1. substitutional Mn on the Ir site at the Σ3 (112)[1-10] symmetric tilt grain boundary of CsCl-type IrAl, site of lowest segregation energy, one solute atom per 0.88 nm²: DFT (r2SCAN) solute-to-nearest-Ir distance for the Mn solute 2.59 angstrom, solute-to-nearest-Al distance for the Mn solute 2.61 angstrom, net Bader charge of the Mn solute 0.39 e, Hirshfeld magnetic moment of the manganese solute 3.75 μ_B, Mn solute Voronoi volume 14.3 Å3